We ran r2SCAN with independent particles and HSE06's gap, at 589 nm on KTl3Cr2V2Cl10F2 in P1 (gap: HSE06, wavelength: 589, thickness: 500) and found that its n at 589 nm (for ħω < direct Eg) is 1.87 and its birefringence at 589 nm (if below the direct band gap) is 0.081.